Calculations on an Ag dopant on a Si site in beta-silicon nitride (charge -1, spin 1, about Cs symmetry, nucleus: Ag with 4 N at 2.02 to 2.08 Å, part of the defect and with the most spin) with DFT-HSE06 (remark: transition-metal guests' couplings missed their lab check; the orbital term is left out, and may be large) yield an anisotropic ¹⁰⁷Ag hyperfine constant b (A∥ = a + 2b) of -7.56 MHz.